Simulation summary

Task: estimate the DFT-PBEsol result for Pb<sub>3</sub>O<sub>4</sub> (Pbam).
Answer: median energy of optical transitions 5.036 eV

Q: What does DFT-r2SCAN give for Ca<sub>3</sub>Ga<sub>2</sub>O<sub>6</sub> (I4/mmm) (under uniaxial strain of +2% in the [100] direction, other dimensions fixed)?
A: The median energy of optical transitions is 8.904 eV, the energy relative to the unstrained structure is 2.656 meV/atom and the uniaxial tensile stress (negative in compression) is 3.817 GPa.